Computed values

When LiIn3 (I4/mmm, No. 139) is calculated with r2SCAN, the average volume per atom is 23 Å3/atom.
We ran r2SCAN+D4 on LuCdCI (P-3m1, No. 164) and found that its energy relative to competing phases is 301 meV/atom.
We ran DD-r2SCANH with spin-orbit coupling on LiZnP (F-43m) and found that its lowest direct band-to-band transition energy minus band gap in DD-r2SCANH is 0.77 eV.
We ran BEEF-vdW on CaCd3 (Pm-3m, No. 221) (compare: structure) and found that its energy of formation ΔEf at the BEEF-vdW level is -0.256 eV per atom, its BEEF-vdW ensemble standard deviation of the formation energy is 0.067 eV per atom, its ensemble spread of the energy difference from the lower-energy structure in the trial report is 34 meV/atom and its ensemble probability of being more stable than the lower-energy structure reported in its trial is 33 %. In experiments on CaCd3 (phase not stated), the formation enthalpy is -126 kJ/mol, or -0.3265 eV/atom.
When Li2BaBi2 (P4/nmm, No. 129) (wavelength: 633, thickness: 10) is calculated with r2SCAN, for the best-conducting or the mean polarisation, the lowest plasmon energy (best-conducting or mean polarization) is 1.99 eV.
We ran r2SCAN, of the electrons alone, at long wavelengths on RbBe2F5 (P31m, No. 157) and found that its refr. index is 1.370 and its birefringence is 0.013. In the lab, RbBe2F5 (phase not stated) shows a refractive index of 1.332 (mean index).
We ran r2SCAN+rVV10 on indium monotelluride (InTe) (C2/m, No. 12) and found that its D_calc is 5.78 g cm⁻³, its energy relative to competing phases is 46 meV/atom and its energy of cohesion is 2.97 eV per atom. In the lab, InTe (tetragonal, I4/mcm) shows a density of 6.29 g/cm³.
When LaBiO2Se (Cmcm) is calculated with r2SCAN+rVV10, the average volume per atom is 19 Å3/atom.
We ran r2SCAN on PbCd(CO3)2 (R-3, No. 148) and found that its electronic dielectric permittivity εel (r2SCAN meta-GGA) is 3.43.
We ran PBEsol on NaLi2Br3 (P-3m1, No. 164) and found that its PBEsol temperature derivative of pressure at constant volume and 300 K is 3.68 MPa/K.
We ran r2SCAN on Lu3InO6 (R-3) and found that its conduction-band density of states effective mass is 0.40 m0, its electron effective mass in the lightest direction is 0.40 m0, its maximum directional electron effective mass is 0.43 m0, its interband spacing to the next-higher band at the electron band edge is 1.83 eV, its hole DOS mass is 9.57 m0 and its effective hole mass mh* along the direction of smallest mass is 3.31 m0.
We ran r2SCAN on sodium trifluoroberyllate (NaBeF3) (R3, No. 146) and found that its optical dielectric constant is 1.75.
We ran r2SCAN on ThAsSe (P4/nmm, No. 129) (partner: MgO(001), face: (0 0 1)) and found that its r²SCAN work of adhesion Wad with MgO(001) is 0.12 J m⁻², its Wad/W_coh on MgO(001) (r2SCAN) is 0.15 and its r2SCAN interfacial energy with MgO(001) is 1.39 J m⁻².
We ran r2SCAN, for the best-conducting or the mean polarisation on HfNbTe (P4/nmm, No. 129) (wavelength: 633, thickness: 10) and found that its lowest plasmon energy (best-conducting or mean polarization) is 18.91 eV.
When MnGe3Se4 (R3m, No. 160) is calculated with r2SCAN+rVV10, the hole effective mass in the heaviest direction is 0.13 m0, the splitting between the top two valence bands at the VBM is 0.00 eV, the minimum energy separation to the next conduction band for states near the CBM is 0.00 eV and the minimum VB1–VB2 splitting over states near the VBM is 0.00 eV.
We ran r2SCAN+rVV10 on BaPbO2 (C2/m) and found that its average volume per atom is 20 Å3/atom.